DFT results

[HSE06 hybrid DFT] CaLiSb(001) surface (space group Pnma, No. 62), 8.2 Å film: calculated lowest direct bandgap = 1.365 eV
[DFT-LDA] Zr2S3Se (space group C2/m), sheet, 1 layer: calculated band gap = 0.70 eV
[BLYP] FK2N2(010) surface (space group C2/m, No. 12), 7.6 Å film: WF = 0.74 eV
[HISS] Mg3S2Se(010) surface (space group Cc, No. 9), 18.3 Å film: calculated lowest direct bandgap = 4.480 eV
[PET-MAD-S 1.6 (machine-learned potential)] InRuSc (space group P-62m, No. 189) (remark: without LO-TO splitting): highest phonon wavenumber at q = 0 (without LO–TO splitting) = 238 1/cm
[TASK] Sc4HfZr3Ir4Co4 (space group P-43m): density of states N(E) averaged over approximately EF ± 0.4 eV = 0.312 states/eV per atom, spin polarization P close to the Fermi level = 58.26 %, largest on-site spin moment = 1.585 μB
[N12-SX] Cs2MgSnTe4(100) surface (space group I-42m, No. 121), 4.5 Å film (remark: doubtful: it includes the strain energy of another functional's geometry): surface energy σ = 0.16 J m⁻²
[r2SCAN+D3(BJ)-ATM] N2ScZr (space group R-3m, No. 166), substitutional O on the N site (O_N), 1 in 14: substitution energy = -1.83 eV
[BEEF-vdW] NSb2Sr4, film with its surfaces parallel to the (100) planes, about 10 Å thick (on the ordered crystal's own axes): WF = 3.76 eV
[HSE12s] rock-salt scandium monosulfide (space group Fm-3m, No. 225), substitutional B on the S site (B_S), 3.7% B: density of states N(E) averaged over approximately EF ± 0.4 eV = 0.392 states/eV per atom
[DFT (PBEsol)] CoS2Te (space group R-3m, No. 166), neutral Co-site vacancy (V_Co), 28-atom cell: density of states N(E) averaged over approximately EF ± 0.4 eV = 0.522 states/eV per atom
[r2SCAN meta-GGA] B3Hf2(100) surface (space group Cmcm, No. 63), 5.2 Å film: density of states N(E) averaged over approximately EF ± 0.2 eV = 0.515 states/eV per atom
[r2SCAN meta-GGA] CoRhSnTi (space group F-43m, No. 216) (remark: not the ground state): mean atomic volume = 15.0 Å³/atom
[HISS] AlZn7(100) surface (space group I4/mmm, No. 139), 3.9 Å film: WF = 4.12 eV
[r2SCAN meta-GGA] TaW (space group P4/nmm, No. 129): a-axis length = 3.209 Å, unit-cell edge length c = 6.537 Å
[HSE06 hybrid DFT] TiNb2WC2 (space group Pm): density of states N(E) averaged over approximately EF ± 0.4 eV = 0.308 states/eV per atom